Simulation summary

formula, case, functional, remark, result
a-InGaZnO (In:Ga:Zn = 3:1:1), "In atom (bonded to 6 O; 3.66 Å from the defect) at an O vacancy (charge 0; the missing O was bonded to 2 In and 1 Ga; nearest metals In at 1.4 Å, Ga at 1.8 Å, In at 2.9 Å, In at 3.3 Å and Zn at 3.5 Å)", r2SCAN, "such values missed their lab check, which had only other elements; a learned potential made the glass; includes a lasting rearrangement of the glass", quadrupole coupling C_Q of ¹¹⁵In -160 MHz; field-gradient asymmetry η 0.56
H-passivated Si₀.₅Ge₀.₅(100)-2×1 surface with one H atom per dimer atom, "band of the rock of CH3 bonded to Si (the 3rd highest in wavenumber of 3 such; one mode per cell) at the reacting site after the step Si-H* + SiMe3(NMe2) → Si-SiMe3* + HNMe2, A_cell = 1.2 nm²", PBEsol, not checked against measurements; one random arrangement of the alloy; the product may have lower forms, "infrared intensity (per cell, field normal to the surface) 0.1 km/mol"